VOI in Pmmn; HSE; calculated smallest valence-to-conduction band separation at the same k-point: 1.86 eV; calculated Eg^SOC: 1.69 eV
Cs4SrPb3F12 in Im-3m; r²SCAN; E_f: -2.9 eV/atom
CeThIr2P2 in P-3m1; r²SCAN; E_f: -1.4 eV/atom
BiMo2O7(O3) in P2_1/m; r²SCAN+rVV10; total spin moment (SOC included): 1.00 μB per formula unit